Computed values

When a neutral In vacancy defect in indium copper gallium oxide InCuGa2O4 [C2/m] (32-atom cell) is calculated with LDA, the near-Fermi-level density of states (DOS, window half-width ≈ 0.4 eV) is 0.100 states/eV per atom. When a neutral Fe vacancy (7-fold site) in Y3Fe8Ni [R-3m] (36-atom cell) is calculated with r²SCAN, the near-Fermi-level density of states (DOS, window half-width ≈ 0.4 eV) is 0.726 states/eV per atom, the spin polarization near E_F is -50.22 %, the total spin magnetic moment of the cell is 53.05 μ_B and the max. atomic spin moment m_s is 2.804 μ_B. When the neutral Ti self-interstitial in TiZrCSe [P6_3mc] (32-atom cell) is calculated with r2SCAN+SOC, the near-Fermi-level density of states (DOS, window half-width ≈ 0.4 eV) is 0.371 states/eV per atom. We ran HSE06 on a Li-on-Mg substitution (12-fold site) in Mg2Rh intermetallic [P-62m] (1 in 18) and found that its near-Fermi-level density of states (DOS, window half-width ≈ 0.4 eV) is 0.260 states/eV per atom. When a neutral Sc-on-Cu antisite defect in Al3Cu2NiZrSc2 [Amm2] (36-atom cell) is calculated with r2SCAN+rVV10+SOC, the near-Fermi-level density of states (DOS, window half-width ≈ 0.4 eV) is 0.647 states/eV per atom. When a Pt-on-Co substitution (12-fold site) in yttrium cobalt silicide YCo9Si2 [I4_1/amd] (1 in 18) is calculated with GGA-PBEsol, the near-Fermi-level density of states (DOS, window half-width ≈ 0.4 eV) is 1.159 states/eV per atom, the spin polarization near E_F is -37.33 %, the total spin magnetic moment of the cell is 17.15 μ_B and the max. atomic spin moment m_s is 1.114 μ_B. We ran r²SCAN on a Ru-on-In substitution in Pd3In intermetallic [Pm-3m] (1 in 8) and found that its near-Fermi-level density of states (DOS, window half-width ≈ 0.4 eV) is 0.682 states/eV per atom, its spin polarization near E_F is 2.56 % and its max. atomic spin moment m_s is 2.052 μ_B. When a Mg-on-Ag substitution (10-fold site) in SrAuAg2 intermetallic [R3m] (1 in 16) is calculated with r2SCAN-L, the near-Fermi-level density of states (DOS, window half-width ≈ 0.4 eV) is 0.332 states/eV per atom. We ran PBEsol+SOC on VSnS2Se2 [P-3m1] and found that its near-Fermi-level density of states (DOS, window half-width ≈ 0.4 eV) is 0.383 states/eV per atom, its max. atomic spin moment m_s is 1.162 μ_B and its largest orbital moment magnitude on any atom is 0.012 μ_B. We ran TM on As substituting for Sn in Ti5Sn3 [P63/mcm] (16.7% As) and found that its near-Fermi-level density of states (DOS, window half-width ≈ 0.4 eV) is 0.874 states/eV per atom. We ran SCAN on the titanium cobalt ruthenium silicide Ti3Co2RuSi3 [Amm2] (remark: doubtful: the average over energy may be far from the value at the Fermi level itself, and can even change the other way) and found that its near-Fermi-level density of states (DOS, window half-width ≈ 0.4 eV) is 0.565 states/eV per atom. When a neutral Sc vacancy defect (next to 4 S and 2 Se) in Sc4SeS3 [Pm-3m] (32-atom cell) is calculated with HSE06, the near-Fermi-level density of states (DOS, window half-width ≈ 0.4 eV) is 0.413 states/eV per atom. We ran GGA-PBEsol on Cu2Al intermetallic [I4_1/amd] and found that its near-Fermi-level density of states (DOS, window half-width ≈ 0.4 eV) is 0.244 states/eV per atom. We ran HSE06 on a Cd-on-Ag substitution (next to 8 Ag, 2 Al and 2 In) in Ag6InAl intermetallic [P4/mmm] (1 in 24) and found that its near-Fermi-level density of states (DOS, window half-width ≈ 0.4 eV) is 0.252 states/eV per atom. We ran HSE06 on a neutral Sb vacancy defect in Ga2AsSb [P2_1] (32-atom cell) and found that its near-Fermi-level density of states (DOS, window half-width ≈ 0.4 eV) is 0.321 states/eV per atom. We ran r²SCAN on a neutral Kr interstitial in Sn2GeTe4 [P-1] (35-atom cell) and found that its near-Fermi-level density of states (DOS, window half-width ≈ 0.4 eV) is 0.400 states/eV per atom. When Sn3HgSbAs [P2_1/m] is calculated with GGA-PBEsol, the near-Fermi-level density of states (DOS, window half-width ≈ 0.4 eV) is 0.466 states/eV per atom. When a Cd-on-In substitution in MgLaAgIn intermetallic [F-43m] (1 in 8) is calculated with r2SCAN+SOC, the near-Fermi-level density of states (DOS, window half-width ≈ 0.4 eV) is 0.380 states/eV per atom. When a Mn-on-vanadium substitution in paramontroseite VO2 [Pnma] (25% Mn) is calculated with rSCAN, the near-Fermi-level density of states (DOS, window half-width ≈ 0.4 eV) is 0.319 states/eV per atom, the spin polarization near E_F is 97.66 %, the total spin magnetic moment of the cell is 6 μ_B and the max. atomic spin moment m_s is 3.015 μ_B. When As substituting for Au in TiAu2 [I4/mmm] (1 in 18) is calculated with r²SCAN, the near-Fermi-level density of states (DOS, window half-width ≈ 0.4 eV) is 0.553 states/eV per atom, the spin polarization near E_F is 17.89 %, the total spin magnetic moment of the cell is 4.379 μ_B and the max. atomic spin moment m_s is 0.827 μ_B. When HfZr3Pd2 intermetallic [P4mm] is calculated with HSE06, the near-Fermi-level density of states (DOS, window half-width ≈ 0.4 eV) is 0.561 states/eV per atom, the G_VRH is 56.38 GPa, the VRH-averaged elastic modulus E is 148.1 GPa, the C11 is 227.7 GPa, the C12 is 78.51 GPa and the C13 is 106.4 GPa. We ran HISS on a Zn-on-Si substitution in CrB-type ZrSi (1 in 12) and found that its near-Fermi-level density of states (DOS, window half-width ≈ 0.4 eV) is 0.255 states/eV per atom. When a Ta-on-Sc substitution (14-fold site) in Sc4Pt2NiZn intermetallic [R-3m] (1 in 16) is calculated with HSE06, the near-Fermi-level density of states (DOS, window half-width ≈ 0.4 eV) is 0.495 states/eV per atom. When a Cr-on-Mo substitution in V2MoAl intermetallic [P4_2/mmc] (1 in 8) is calculated with r2SCAN+rVV10, the near-Fermi-level density of states (DOS, window half-width ≈ 0.4 eV) is 1.143 states/eV per atom.